formula  space group  method  remark  energy of mixing from Ba4AuPSeS and Ba4AuPTeS in the Pm structure [meV/atom]
Ba₈Au₂P₂TeSeS₂  Pm, #6  r2SCAN0  doubtful: it includes the strain energy of another functional's geometry  -12.72